Calculated properties

4H-silicon carbide, C vacancy complexed with a Ge atom occupying a Si lattice site (V_C–Ge_Si), 4H polytype, charge -1, spin 1/2, on the hexagonal site of C and the hexagonal site of Si, about C1 symmetry, nucleus: Ge with 3 C at 1.99 to 2.02 Å, part of the defect, 2.97 Å from the atom with the most spin
functional: HSE06
⁷³Ge quadrupolar coupling constant: 43.3 MHz
EFG asymmetry parameter η: 0.29
Voronoi atomic spin population ρ: 0.085 electrons
PAW-sphere s spin population of the atom: 0.019 electrons
p-orbital spin population in the atom's PAW sphere: 0.030 electrons
d-projected spin magnetization within the atom's PAW sphere: 0.004 electrons

wurtzite GaN [P63mc], Ge on Ga's site next to a vacancy of Ga, charge -1, spin 1/2, about Cs symmetry, nucleus: Ge with 4 N at 1.79 to 1.91 Å, part of the defect, 5.12 Å from the atom with the most spin
functional: DD-PBE0 on HSE06 geometries
⁷³Ge quadrupolar coupling constant: 38.2 MHz
Voronoi atomic spin population ρ: 0.000 electrons

alpha-alumina [No. 167], Ge atom occupying an Al lattice site (Ge_Al), charge 0, spin 1/2, about C3 symmetry, nucleus: Ge with 6 O at 1.97 to 2.12 Å, part of the defect and with the most spin
functional: DD-PBE0 on HSE06 geometries
remark: this charge is never the stable one
⁷³Ge quadrupolar coupling constant: -13.5 MHz
Voronoi atomic spin population ρ: 0.395 electrons

alpha-quartz germanium dioxide, interstitial H complexed with an O vacancy (H_i–V_O), charge 0, spin 1/2, about C1 symmetry, nucleus: Ge with 3 O at 1.78 to 2.17 Å, 2.78 Å from the atom with the most spin
functional: HSE06
remark: this charge is never the stable one
⁷³Ge quadrupolar coupling constant: -103 MHz
EFG asymmetry parameter η: 0.55
Voronoi atomic spin population ρ: 0.205 electrons
PAW-sphere s spin population of the atom: 0.168 electrons
p-orbital spin population in the atom's PAW sphere: 0.023 electrons
d-projected spin magnetization within the atom's PAW sphere: 0.003 electrons

α-quartz silica, Ge atom occupying a Si lattice site complexed with an As atom occupying a Si lattice site (Ge_Si–As_Si), charge 0, spin 1/2, about C1 symmetry, nucleus: Ge with 4 O at 1.71 to 1.75 Å, part of the defect, 3.0 Å from the atom with the most spin
functional: PBEsol on HSE06 geometries
remark: this charge is never the stable one
⁷³Ge quadrupolar coupling constant: -11.0 MHz
Voronoi atomic spin population ρ: 0.000 electrons

β-silicon nitride, interstitial H complexed with a Ge atom occupying a Si lattice site (H_i–Ge_Si), charge 0, spin 1/2, about Cs symmetry, nucleus: Ge with 3 N at 1.85 to 1.88 Å, part of the defect and with the most spin
functional: r²SCAN on HSE06 geometries
remark: this charge is never the stable one
⁷³Ge quadrupolar coupling constant: 17.3 MHz
Voronoi atomic spin population ρ: 0.500 electrons

bixbyite In2O3 [Ia-3], Ge on In's site next to N on O's site, charge +3, spin 1/2, on the In site with 6 O at a mean 2.19 Å, about C1 symmetry, nucleus: Ge with 4 O at 1.84 to 1.93 Å and 1 N at 1.87 Å, part of the defect, 1.87 Å from the atom with the most spin
functional: HSE06
⁷³Ge quadrupolar coupling constant: -16.9 MHz
EFG asymmetry parameter η: 0.71
Voronoi atomic spin population ρ: -0.003 electrons
PAW-sphere s spin population of the atom: -0.006 electrons
p-orbital spin population in the atom's PAW sphere: -0.008 electrons
d-projected spin magnetization within the atom's PAW sphere: 0.004 electrons